pristine Cu(111), reaction HfCp(NMe2)3 → C11H22HfN3* + H* (by C-H scission; HfCp(NMe2)3 = (cyclopentadienyl)tris(dimethylamido)hafnium) at a full inhibitor layer of hexafluoroacetylacetone (enol) (bound by Hhfac → C5HO2F6* + ½ H2; 2.7 per nm²), lateral cell area: 1.48 nm² by rev-vdW-DF2//r2SCAN+rVV10 (remark: not checked against measurements; a product has no bond to the surface, and might desorb; the inhibitors move aside, over an unknown barrier) -> adsorbed-product state energy with respect to the isolated reactants -0.28 eV
interstitial hydrogen in the Σ5 (210)[001] symmetrical tilt boundary of L1_2-ordered Al3Sc, 0.89 at/nm² of solute by r2SCAN -> smallest distance between an hydrogen atom and any aluminum atom 1.80 Å, smallest distance between an hydrogen atom and any scandium atom 2.04 Å, expansion normal to the boundary relative to the clean boundary 0.01 Å
surface reaction between MoF6* and AlH2* giving MoF5* and AlH2F* on molybdenum (110) by harmonic transition-state theory on r2SCAN+rVV10//rev-vdW-DF2 (remark: the same calculation in rev-vdW-DF2 missed its lab check on barriers; a lower path, on which other bonds change too, may exist; only an estimate, as no saddle converged) -> log10 of the reverse rate constant in s⁻¹ at 300 °C, per site at unit coverages -11.7
amorphous InGaZnO4 quenched at 3 K/ps, O vacancy (charge +1; the missing O was bonded to 2 Ga and 1 Zn; nearest metals Ga at 1.8 Å, Zn at 2.0 Å, Ga at 2.6 Å, Ga at 3.0 Å and Zn at 3.5 Å) by r2SCAN (remark: not checked against measurements; a learned potential made the glass; this form is never the stable one in HSE06) -> standard deviation of the full EPR spectrum due to In, Ga and H hyperfine splittings 105.6 mT, square root of the second central moment of the full EPR spectrum due to In, Ga and H hyperfine interactions without the nucleus contributing most 6.8 mT, normalized participation ratio of the spin density (~170-atom cell) 0.030
Ga2O3 in the amorphous phase, Ga atom (bonded to 5 O at 1.88 to 2.01 Å) (the 2nd highest in coupling of 3 such), melt-quench model no. 3, without defects by HSE06 on r2SCAN geometries (remark: such values missed their lab check; a learned potential made the glass) -> ⁷¹Ga C_Q 16.4 MHz
decomposition PF3* → PF2* + F* over Si-terminated PtSi(011), indexed with b < a < c by harmonic transition-state theory on optB88-vdW//rev-vdW-DF2 (remark: the same calculation in rev-vdW-DF2 missed its lab check on barriers) -> decadic logarithm of the forward rate coefficient in s⁻¹ at 200 °C 6.8, decadic logarithm of the forward rate coefficient in s⁻¹ at 300 °C 8.0, decadic logarithm of the forward rate coefficient in s⁻¹ at 400 °C 8.9, log10 of the reverse rate constant in s⁻¹ at 300 °C, per site at unit coverages -3.5, log10 of the reactive uptake coefficient per gas-surface collision at T = 300 °C -5.3
(-111)-oriented monoclinic HfO2 after surface hydroxylation (2.3 × 10¹⁴ terminal and 2.3 × 10¹⁴ bridging OH groups/cm²), Si atom (bonded to 3 O and C, and to O of the surface) of intact adsorbed SiPh(OMe)3, adsorbed at an areal density of 0.76/nm² by PBEsol ΔSCF on r2SCAN+rVV10 geometries (remark: its lab check passed, but had no case like this) -> EB(Si 2p3/2) (adsorbate-free surface E_vac = 0, calibrated to one experimental line) 107.00 eV
(10-10)-oriented AlN with one Al–NH2 bond per surface Al and one N–H bond per surface N, etch step *Al + *NH2 + HF(g) → *Al-F + NH3(g) (HF turning NH2 into NH3), periodic slab with a lateral area of 0.93 nm² by r2SCAN+rVV10 (remark: the saddle covers only a later part of the step) -> Al-F distance at the transition state (a bond that the reaction forms) 2.51 Å, N-H distance at the transition state (a bond that the reaction forms) 1.02 Å, fluorine–hydrogen separation in the transition state for the bond that breaks 1.74 Å, nitrogen–aluminum separation in the transition state for the bond that breaks 1.99 Å
silicon-I, Se substitutional adjacent to the N interstitial, defect charge of +1 by r2SCAN (remark: such values missed their lab check; one k-point can split like atoms by about 0.3 eV; the frozen core may make Si's shifts 10 to 20% too large) -> ΔEB(Si 2p) w.r.t. perfect bulk (initial-state approx., 1 atom, 1.1 Å from defect center) 0.52 eV, ΔEB(Si 2p) w.r.t. perfect bulk (initial-state approx., 1 atom, 1.8 Å from defect center) 0.10 eV, Si 2p ΔBE (initial state, defective minus perfect crystal, 2-atom average at 2.9 Å from the defect center) 0.17 eV, Si 2p ΔBE (initial state, defective minus perfect crystal, 2-atom average at 3.4 Å from the defect center) 0.07 eV, Si 2p ΔBE (initial state, defective minus perfect crystal, 2-atom average at 3.5 Å from the defect center) 1.11 eV, ΔEB(Si 2p) w.r.t. perfect bulk (initial-state approx., 1 atom, 4.0 Å from defect center) 0.23 eV
dissociative electron capture by gaseous TaF5(C2H4) to give TaF4(C2H4) + F⁻ by r2SCAN-D4//ωB97X-D3(BJ) (remark: not checked against measurements) -> 0 K thermochemical threshold energy 2.30 eV
SiO2 on Si0.75Ge0.25(110) strained to Si, Ge atom (bonded to 3 Si at 2.39 to 2.41 Å and 1 Ge at 2.41 Å; 2.9 Å into the Si0.75Ge0.25 from the interface) in a stack by PBEsol ΔSCF on HSE06 geometries (remark: atoms' shifts narrowly missed their lab check; one small model of the interface) -> Ge 2p binding energy shift relative to the average inside the Si0.75Ge0.25 layer 0.00 eV, ΔEB(Ge 2p, initial state) relative to the Si0.75Ge0.25 interior mean -0.03 eV, final-state screening component of the Ge 2p XPS shift from the mean line in the bulk-like region of the Si0.75Ge0.25 0.03 eV
perovskite-phase BaTiO3 with Y occupying 1 of the Ti sites and F occupying 1 of the O sites in 8 formula units, minimum-energy configuration among those sampled, fully optimized, P1 symmetry, a ≤ b ≤ c in pseudocubic notation, monodomain, clamped-cell response at 0 K by PBEsol (remark: the same calculation in r2SCAN+rVV10 missed its lab check; the cell is polar, so this may be a frozen ferroelectric's response) -> ⟨εs⟩ 34.3, zero-frequency relative permittivity along a 36.6, b-axis static k value 31.8, static εr along c 34.6